First-principles data

| Formula | Space group | System | Theory | Remark | Result |
|---|---|---|---|---|---|
| F_Te point defect in suspended monolayer 2H-MoTe2 | - | - | r2SCAN+rVV10 | such values missed their lab check | (0/+1) charge transition level above the VBM 0.54 eV; (0/+1) charge transition level below the CBM 0.63 eV; vacuum-referenced (+1/0) charge transition level -4.53 eV; (-1/0) charge transition level above the VBM 1.31 eV; (-1/0) charge transition level below the CBM -0.13 eV; vacuum-referenced (0/-1) charge transition level -3.77 eV |
| bare Co(0001) | - | surface Co atom (bonded to 9 Co, and to 2 F of the adsorbate; 0.1 Å above the adsorbate-free surface's top heavy atom) beside reacted ClF3 (split into Cl (on Co) and 3 × F (on Co)), coverage 1.19 per nm² | r2SCAN ΔSCF on r2SCAN+rVV10 geometries | its lab check passed, but had no case like this; other products may be lower; about the mean of a spin-split line | ΔBE(Co 2p3/2) vs. the substrate peak -0.02 eV; Co 2p3/2 core-level shift excluding final-state screening, relative to the same line of the substrate -0.16 eV; ΔBE_final(Co 2p3/2) vs. substrate peak 0.14 eV |
| O vacancy near the interface of monoclinic HfO2(001) on amorphous SiO2 | - | in monoclinic HfO2, 3.5 Å from interface 2, at a 3-Hf coordinated site | DFT-HSE06 | one site in one model; a nearby site is lower; a lower state of another sort isn't counted; this method missed its lab check | E(+1/0) − Ev, m-HfO2 4.06 eV; (+1/0) CTL below the CBM of m-HfO2 1.63 eV; defect level (+1/0) above EV of a-SiO2 4.66 eV; separation between the amorphous SiO2 conduction-band edge and the +1/0 trap level, EC − Et 2.82 eV |
| gas-phase reaction WF6 + H2O → WF5(OH) + HF | - | - | r2SCAN-D4//PBE0-D3(BJ) | not checked against measurements; the barrier from the reactants' complex may be much higher | Δ‡H (one step, 298 K, from separated reactants) 59.4 kJ mol⁻¹ |
| reaction Ru(Me-amd)2(CO)2* + O* → Ru(CH3NC(CH2)NCH3)(Me-amd)(CO)2* + OH* on Ru(10-11) | - | Me-amd: N,N'-dimethylacetamidinate | rev-vdW-DF2 | the barrier may be too low, as DFT didn't follow the whole path | transition-state C–H bond length for the bond being broken 1.50 Å; dTS(H-O), forming bond 1.16 Å; imaginary frequency of the transition state (magnitude, rigid slab) 988 cm^-1; transition-state net Bader charge of the adsorbate -1.60 e; ZPE correction to Ea,fwd -0.09 eV |
| HfZrO4 | P-1 | In on Hf's site, an ordered alloy | r2SCAN with HSE06 band edges | this method missed its lab check | maximum stable charge state 1 e; lower end of the stable charge-state range -1 e |
| the fourth transition state in the aqueous cleavage of the Si-N bond of Si(OH)3-NH2 (a cluster model of silicon nitride) by NH2O⁻ | - | 3 further explicit waters, etchant at 1 mol/L, associative path; at this point: Si-N breaks | B3LYP-D4/C-PCM | - | Si–N distance to the leaving group 2.383 Å; imaginary-mode frequency νi (magnitude) 173 cm^-1 |
| GaN (gallium(III) nitride) | - | Nb_Ga defect, net magnetization 0 μB (q = +2), 1 μB (q = +1) | HISS | - | ΔQ in the one-dimensional configuration coordinate diagram (+2/+1) 1.39 amu^½ Å; largest shift in atomic position between the relaxed +2 and +1 charge states 0.10 Å |
| fluorinated monoclinic HfO2(-111), with 18.3 F per nm² | - | recoil ejection of F from the surface, kick along the outward normal to the F atom, which has 2 F-Hf bonds to the surface and lies 0.78 Å below the highest atom, 1.31 nm² cell at 0 K | r2SCAN molecular dynamics | not checked against measurements; from the kinematics of one elastic head-on hit from behind, so not a sputtering threshold | lowest helium-ion bombardment energy capable of producing the threshold recoil 14.4 eV; lowest neon-ion bombardment energy capable of producing the threshold recoil 8.27 eV; lowest argon-ion bombardment energy capable of producing the threshold recoil 9.45 eV; lowest krypton-ion bombardment energy capable of producing the threshold recoil 13.7 eV; lowest xenon-ion bombardment energy capable of producing the threshold recoil 18.7 eV; threshold incident electron energy Eth for knock-on ejection 67.1 keV |
| reaction Sc(acac)2* → Sc(CH3C(O)CHC(CH2)O)(acac)* + H* on Al/Sc-terminated Al3Sc(111) | - | acac: acetylacetonate | rev-vdW-DF2 | this method missed its lab check | Ea from the adsorbed reactant 0.60 eV |
| Pd3Te2 | Cmcm, no. 63 | structure optimized with r2SCAN, axes chosen so that b > c > a | LAK + Boltzmann transport with a constant mean free path | not checked against measurements | transverse orbital magnetoresistance Δρ/ρ at Bλ = 100 T nm (averaged over three axes) 2.8 %; transverse orbital magnetoresistance Δρ/ρ at Bλ = 1000 T nm (averaged over three axes) 63 %; three-axis-averaged longitudinal orbital magnetoresistance at Bλ = 100 T·nm 1.7 %; three-axis-averaged longitudinal orbital magnetoresistance at Bλ = 1000 T·nm 26 % |
| a vacancy of O at the 180° domain wall on (010) in polar orthorhombic (Pca21) Hf0.5Zr0.5O2 | - | with the tetragonal pattern kept and the polar layers in register, cations ordered in planes that alternate along c, at +1% biaxial strain across the polar axis, charge +2, defect at (0.25, 0.75, 0.25) of the non-polar parent's cell, 3-fold O site, one defect per 53 Å² of wall, wall moving with oxygen staying in its cation tetrahedron | r2SCAN+rVV10 | not checked against measurements | domain-wall propagation barrier in the absence of the defect, at equal wall area 0.187 eV |